Simulation summary

[r2SCAN meta-GGA] Sn3C2Si3 (P3m1, No. 156): ρ = 5.218 g cm⁻³, average nearest-neighbor distance = 2.147 Å, lattice constant a = 3.115 Å, c = 17.59 Å, average distance from the C site to its 4 nearest neighbors = 1.939 Å
[r2SCAN meta-GGA] Ti2SnN (R-3m, No. 166): ρ = 6.463 g cm⁻³, average nearest-neighbor distance = 2.317 Å, lattice constant a = 3.170 Å, c = 20.23 Å, average distance from the Sn site to its 12 nearest neighbors = 3.075 Å
[r2SCAN meta-GGA] KNaCu2Te2 (P-3m1): ρ = 4.714 g cm⁻³, average nearest-neighbor distance = 2.841 Å, lattice constant a = 4.414 Å, c = 9.277 Å, average distance from the Cu site to its 3 nearest neighbors = 2.550 Å
[r2SCAN meta-GGA] AgInTe2 (I-42d): ρ = 5.819 g cm⁻³, average nearest-neighbor distance = 2.803 Å, lattice constant a = 6.519 Å, c = 12.84 Å, average distance from the Ag site to its 4 nearest neighbors = 2.797 Å; vs experiment: density 6.12 g/cm³ (chalcopyrite, X-ray), a = 6.42, c = 12.59 Å (chalcopyrite, 298 K)
[r2SCAN meta-GGA] InGa2Sb3 (C2/m, No. 12): ρ = 5.502 g cm⁻³, average nearest-neighbor distance = 2.630 Å, lattice constant a = 14.81 Å, b lattice parameter = 4.438 Å, c = 12.60 Å, cell angle beta (conventional cell) = 115.5 deg
[DFT (PBEsol)] LaVO4 (I4_1/a, No. 88): ρ = 5.329 g cm⁻³, average nearest-neighbor distance = 1.848 Å, lattice constant a = 5.167 Å, c = 11.85 Å, average distance from the La site to its 8 nearest neighbors = 2.500 Å
[r2SCAN+D3(BJ)] VMoS4 (Amm2, No. 38): ρ = 4.355 g cm⁻³, average nearest-neighbor distance = 2.353 Å, lattice constant a = 3.175 Å, b lattice parameter = 12.03 Å, c = 5.495 Å, average distance from the V site to its 6 nearest neighbors = 2.345 Å
[r2SCAN meta-GGA] Na2InGaS4 (I-4): ρ = 3.024 g cm⁻³, average nearest-neighbor distance = 2.429 Å, lattice constant a = 6.400 Å, c = 9.618 Å, average distance from the S site to its 4 nearest neighbors = 2.576 Å